CaSc2Pd2 (P4/mbm), (100) surface, 3.9 Å film by optPBE-vdW -> DOS near EF (about ±0.2 eV) 1.164 states/eV per atom
Ag4 Al5 Ni1 (Pm), neutral V(Al) (site 4 of 5), 40-atom supercell, referenced to the pure elements by MACE-MPA-0 (machine-learned potential) -> defect formation energy 0.65 eV
keatite (silica), Se(O) (site 1 of 3), 1/24 substitution by SevenNet-0+D3(BJ) (machine-learned potential) -> substitutional energy 4.72 eV
Cu3Si2 (R-3m), neutral Si-on-Cu antisite (next to 6 Cu and 6 Si), 35-atom cell by rev-vdW-DF2 -> DOS near EF (about ±0.4 eV) 0.273 states/eV per atom
ordered Hf0.5Ti0.5Te2 (P2/m) by HSE06+D3(BJ) (remark: doubtful) -> DOS near EF (about ±0.4 eV) 0.222 states/eV per atom
In3Se2S2 (C2/m), (110) surface, 3.7 Å film by HSE -> DOS near EF (about ±0.2 eV) 0.613 states/eV per atom
La2 Si1 Zn1 (P2_1/m) by GGA-PBEsol -> volume 25.4 Å^3/atom
Al2 C1 (P6_3/mmc), (11-20)-oriented surface, thickness t = 9.3 Å by MS-B86bl -> E_vac − E_CBM 3.97 eV
CaPtP (P-6m2), (11-20) surface, 22.1 Å film by r²SCAN -> mean NN distance 2.564 Å, geometric slab thickness excluding atomic radii 20.46 Å, shortest interatomic distance d_min 2.258 Å
tetragonal SiS2 (I-42d), Cr substituting for Si, 1 in 8 by r²SCAN -> lattice parameter along the a axis 5.515 Å, unit cell dimension c 8.887 Å, average nearest-neighbor distance at the 4-coordinate dopant site 2.138 Å, change in average atomic volume 0.744 %
magnesium boron nitride (P4/mmm), neutral V(Mg) (5-fold site), 56-atom supercell, referenced to the pure elements by r²SCAN -> defect formation energy 3.29 eV
ordered Cs0.5Rb0.5ZnP (P-3m1), (11-20)-oriented surface, thickness t = 4.1 Å by r2SCAN+D3(BJ)-ATM -> surface formation energy 0.44 J/m²
NbRhNi (Amm2), (100) surface, 17.3 Å film by HSE -> work function Φ 4.40 eV
Sc2InN3 (Pmmn), (010) surface, 4.5 Å film by HSE -> theoretical lowest direct bandgap 2.694 eV
Co2 Fe1 Mn8 Pt1 (Pm) by PET-OMat-S (machine-learned potential) -> heat of formation -0.01 eV/atom
Na3NbSe4 (I-43m), (001) surface, 7.4 Å film by TASK -> E_vac − E_VBM 6.44 eV
La8 Pt2 Ru3 (P-1) by r2SCAN+SOC -> DOS near EF (about ±0.4 eV) 0.672 states/eV per atom
Ga2 Sc3 Zn7 (C2/m), (100)-oriented surface, thickness t = 4.2 Å by HSE (remark: doubtful) -> work function Φ 3.89 eV
stannite-type Cu2HgSiTe4, (100)-oriented surface, thickness t = 9.1 Å by GGA-PBEsol -> surface formation energy 0.55 J/m²
Cl6 K1 Na2 Sb1 (R3), Mg(Na) (site 1 of 2), 1/8 substitution by HISS -> theoretical widest DOS gap near the Fermi level EF 3.875 eV, theoretical energy gap between occupied and unoccupied states 0.000 eV, net spin magnetization integrated over the cell 1 μ_B, maximum local spin moment 0.122 μ_B
Cd1 Pb5 S6 (C2/m), (010)-oriented surface, thickness t = 12.3 Å by DFT-LDA (remark: doubtful: it includes the strain energy of another functional's geometry) -> surface formation energy 0.50 J/m²
O1 Sb2 Sr4 (I4mm), (100)-oriented surface, thickness t = 7.4 Å by GGA-PBEsol -> work function Φ 3.10 eV
platinum(II) sulfide (P4_2/mmc), Sn(Pt), 1/16 substitution by DFT-LDA (remark: doubtful: it includes the strain energy of another functional's geometry) -> substitutional energy 0.52 eV
ordered Cd0.75Hg0.25Te (I-42m), Bi(Te), 1/16 substitution by GGA-PBEsol (remark: doubtful) -> net spin magnetization integrated over the cell 0.255 μ_B, maximum local spin moment 0.057 μ_B